DFT results

| formula | system | method | remark | density of states at the Fermi level in cation plane 1 [per eV per cation] | density of states at the Fermi level in cation plane 2 [per eV per cation] | density of states at the Fermi level in cation plane 3 [per eV per cation] | density of states at the Fermi level in cation plane 4 [per eV per cation] | density of states at the Fermi level in cation plane 5 [per eV per cation] | density of states at the Fermi level in cation plane 6 [per eV per cation] |
|---|---|---|---|---|---|---|---|---|---|
| a shorted capacitor of polar (Pca21) Hf0.5Zr0.5O2 (001) between Ti-ended TiN(111) electrodes | 8 cation planes thick, ordered alloy, rock-salt TiN strained to fit the film, abrupt single-domain model, polarization counted from cubic fluorite, polarized from bottom to top, with one O vacancy in the outermost layer at the top interface, one per 79 Å², neutral cell, planes counted from the interface that the polarization points away from | r2SCAN+rVV10 | not checked against measurements; the film became distorted at an interface | 0.24 | 0.014 | 0.0020 | 0.00033 | 0.0012 | 0.015 |
| capacitor stack at 0 V (film: wurtzite Al0.75Sc0.25N (0001), both electrodes: Co (0001)) | 8 cation planes thick, ordered alloy with zigzag chains of the rarer cation, hcp Co strained to fit the film, abrupt single-domain model, planes counted from the interface that the polarization points away from | r2SCAN+rVV10 | not checked against measurements; an electrode reconstructed | 0.016 | 0.0020 | 0.00019 | 3.5e-05 | 9.8e-05 | 0.00057 |
| WN/o-Hf0.5Zr0.5O2/WN stack in short circuit ((001)-oriented Pca2_1 film, N-terminated (0001) electrodes) | 8 cation planes thick, ordered alloy, NiAs-type WN strained to fit the film, abrupt single-domain model, polarization counted from cubic fluorite, planes counted from the interface that the polarization points away from | r2SCAN+rVV10 | not checked against measurements; the electrode is strained by up to 7.2%; the relaxation didn't fully converge; an electrode reconstructed | 0.013 | 0.00036 | 2.3e-05 | 2.1e-06 | 7.4e-06 | 9.7e-05 |
| orthorhombic (Pca2_1) Hf0.5Zr0.5O2(111) ferroelectric capacitor with Ru(0001) electrodes at zero bias | 6 cation planes thick, ordered alloy, hcp Ru strained to fit the film, abrupt single-domain model, polarization counted from cubic fluorite, with 1 O added for each outermost cation at its top interface, polarized toward the top interface, planes counted from the interface that the polarization points away from | r2SCAN+rVV10 | not checked against measurements | 0.070 | 0.0040 | 0.00016 | 5.7e-05 | 0.00075 | 0.014 |
| a shorted capacitor of polar (Pca21) Hf0.5Zr0.5O2 (001) between VN(110) electrodes | 8 cation planes thick, ordered alloy, rock-salt VN strained to fit the film, single domain, polarization counted from cubic fluorite, planes counted from the interface that the polarization points away from | r2SCAN+rVV10 | not checked against measurements; the electrode is strained by up to 6.4%; an electrode reconstructed; an interface reacted | 0.021 | 0.00085 | 6.9e-05 | 8.5e-06 | 2.4e-05 | 0.00026 |
| short-circuited Pd(001)/BaTiO3(001)/Pd(001) capacitor with a tetragonal P4mm film | 16 cation planes thick, ending in TiO2 below and BaO above, fcc Pd strained to fit the film, abrupt single-domain model, polarized toward the top interface, planes counted from the interface that the polarization points away from | r2SCAN+rVV10 | not checked against measurements | 0.097 | 0.010 | 0.0055 | 0.00022 | 0.00017 | 3.6e-06 |
| wurtzite-phase AlN(0001) layer between two tungsten (110) contacts held at the same potential | 8 cation planes thick, bcc W strained to fit the film, abrupt single-domain model, polarized from bottom to top, with one N moved from the film's outermost layer into the electrode at the top interface, one per 42 Å², neutral cell, planes counted from the interface that the polarization points away from | r2SCAN+rVV10 | not checked against measurements | 0.012 | 0.0010 | 0.00011 | 2.2e-05 | 6e-05 | 0.00078 |
| orthorhombic (Pca2_1) Hf0.5Zr0.5O2(001) ferroelectric capacitor with W(110) electrodes at zero bias | 8 cation planes thick, ordered alloy, at -1% biaxial strain, bcc W strained to fit the film, abrupt single-domain model, polarization counted from cubic fluorite, planes counted from the interface that the polarization points away from | r2SCAN+rVV10 | not checked against measurements | 0.089 | 0.0046 | 0.00024 | 1.8e-05 | 4.5e-05 | 0.00056 |